{"compound": "α-cristobalite SiO2(101) with 4.9 single silanols per nm²", "system": "recoil ejection of Si(OH) from the surface, T = 0 K, supercell area 1.63 nm², one trajectory following a 25.19 eV outward normal recoil of the whole Si(OH) species, with its Si atom 1.59 Å deeper than the topmost atom and 3 Si–O bonds to the surface", "method": "r²SCAN molecular dynamics", "vertical displacement of Si(OH) at 5.23 fs [Å]": 0.530, "vertical displacement of Si(OH) at 10.66 fs [Å]": 1.03, "vertical displacement of Si(OH) at 17.54 fs [Å]": 1.55, "vertical displacement of Si(OH) at 25.41 fs [Å]": 2.04, "vertical displacement of Si(OH) at 34.8 fs [Å]": 2.53, "vertical displacement of Si(OH) at 45.87 fs [Å]": 3.03}
{"compound": "Si(100)-(2×1), with one OH and one H on each dimer, and every OH on the same side of the row", "system": "recoil ejection of Si(OH) from the surface, single 8.674 eV recoil event, entire Si(OH) fragment knocked perpendicularly away from the surface, initially held by 3 Si–Si bonds with its Si atom 2.04 Å lower than the highest atom, lateral cell area 1.18 nm², 0 K", "method": "r²SCAN molecular dynamics", "vertical displacement of Si(OH) at 101.46 fs [Å]": 3.52, "vertical displacement of Si(OH) at 127.64 fs [Å]": 4.01}